DFT results

When Al1 Ga3 N5 P1 Sc2 [#143] (+4.5% equibiaxial strain in (11-20), other strain components zero) is calculated with PBEsol, the mean NN distance is 2.040 Å, the shortest center-to-vertex distance in the P coordination polyhedron is 2.389 Å and the longest P–neighbour distance in the first coordination sphere is 2.795 Å.
We ran PBEsol on a 2D sheet of Ni2 Se1 Te1 (uniaxial Δa/a0 = +1.2%, with a the shortest lattice vector) (remark: doubtful) and found that its WF is 4.91 eV.
When Ag1 Bi1 Cd2 O4 [#26] is calculated with PBE, the mh* (harmonic average over directions) is 2.530 m_e.
When 1T-tin disulfide (uniaxially strained by -2% along [11-20]) is calculated with PBE+D3(BJ), the calculated VBM–CBM gap is 1.18 eV. Experimentally, SnS2 (P-3m1) has a band gap of 2.22 eV (single crystal, n-type, grown by chlorine vapor transport).
When a 2D sheet of Ge3 Se4 Sn1 (in-plane εxx = εyy = +1.6%) is calculated with HSE06@PBE (remark: doubtful), the valence band maximum below the vacuum level is 4.90 eV.
We ran r²SCAN on Ag1 Co1 [#166] (in the ferromagnetic phase) and found that its total magnetic moment per atom is 0.92 μB per atom.
When Mo1 N3 Ta1 W1 [#146] is calculated with SevenNet-0 (machine-learned potential), the formation enthalpy is -0.52 eV/atom.
We ran PET-OMat-S+D3(BJ) (machine-learned potential) on Al8 S3 Se3 Te2 [#8] and found that its lowest zone-center optical phonon frequency (negative if imaginary) is 22.55 1/cm.
We ran EAM (force field) on Fe4CoNi5 [P4/mmm] and found that its volume is 11.3 A^3/atom.
When Sc2AlN3 [P-3m1] (+2.4% uniaxial strain along [0001], other dimensions held) is calculated with SevenNet-0 (machine-learned potential), the strain energy is 7.902 meV/atom and the σ_uniaxial (tensile > 0) is 9.956 GPa.
We ran PBE on Ge1 Pb1 Pd4 [#187] (remark: doubtful: it includes the strain energy of another functional's geometry) and found that its formation enthalpy is -0.15 eV/atom.
When Pt2 Si3 [#194] (+0.8% biaxial strain parallel to (0001)) is calculated with RPBE, the volume is 16.6 A^3/atom.